According to HSE06 on r2SCAN+rVV10 geometries, planar-constrained hexagonal h-Ga0.75Sc0.25N with 2.08% of the cations replaced by In (zero external stress, random alloy modelled by one Ga35Sc12InN48 SQS) (remark: this method missed its lab check) has a computed VBM–CBM gap (counting any defect levels) of 2.75 eV.
According to r2SCAN+rVV10, HfO2, polar orthorhombic Pca21 structure, O sublattice 1.56% vacant with no charge compensation (film orientation: (111), biaxial strain: -2%, cell: Hf32O63) (remark: not checked against measurements) has a computed VBM–CBM gap (counting any defect levels) of 2.18 eV.
At the LDA level, tetragonal (P42/nmc) HfO2 with Al on 6.25% of the cation sites and compensating vacancies on 1.56% of the O sites, with the dopants filling adjacent cation planes in turn, normal to the polar phase's c axis (stress-free, Hf30Al2O63 cell) (remark: not checked against measurements; the tetragonal cell is distorted, and is tetragonal only on average) shows a computed VBM–CBM gap (counting any defect levels) of 4.20 eV.
According to r2SCAN+rVV10, antipolar orthorhombic (Pbca) HfO2 with Ge on 18.8% of the cation sites (stress-free, one quasi-random Hf26Ge6O64 cell) (remark: not checked against measurements) has a computed VBM–CBM gap (counting any defect levels) of 3.81 eV.